First-principles data

r2SCAN+U, with HSE06's ε∞ predicts that Co2FeO4 [Imma] has a static relative permittivity of 11.9.

r2SCANh gives Pb2Sb2O7 [Ima2] a static relative permittivity of 23.7.

HSEsol predicts that Cd3ZnSe4 [P-43m] has a static relative permittivity of 9.3.

r2SCAN0 predicts that Sr₃Nd₄O₉ [Cc, #9] has a static relative permittivity of 20.7.

r2SCANh predicts that Sc₂Ti₂O₇ [P-1, #2] has a static relative permittivity of 34.4.

HSE06 predicts that KTbPdO₃ [C2/m, #12] has a static relative permittivity of 13.1.

HSEsol gives In2S3 [R-3c] a static relative permittivity of 17.9. In the lab, In2S3 (I41/amd) shows a static permittivity of 13.5.

r2SCAN+U, with HSE06's ε∞ gives Rh2O3(II)-type Fe₂O₃ [Pbcn, #60] a static relative permittivity of 25.3. Experiment gives Fe2O3 (haematite, R-3c) a static permittivity of 25.

r2SCANh gives In₂AlN₃ [Cmc2₁, #36] a static relative permittivity of 10.5.

r2SCAN+rVV10 predicts that Bi₂TeS₂ [R3m, #160] has a static relative permittivity of 63.3.

r2SCANh gives Dion–Jacobson CsBa₂Ta₃O₁₀ a static relative permittivity of 26.7.

r2SCANh gives Cu2CdSiS4 [Pmn21] a static relative permittivity of 8.6.

r2SCANh predicts that LaPaSe₄ [R-3m, #166] has a static relative permittivity of 19.7.

r2SCAN, with HSE06's ε∞ predicts that double perovskite Sr₂YOsO₆ has a static relative permittivity of 18.7.

r2SCAN predicts that modified spinel Mg₂SiO₄ has a static relative permittivity of 7.6. Experimentally, Mg2SiO4 (forsterite, Pnma) has a static permittivity of 6.2 (at 1 MHz).

r2SCAN gives RbNaO [P4/nmm, #129] a static relative permittivity of 12.5.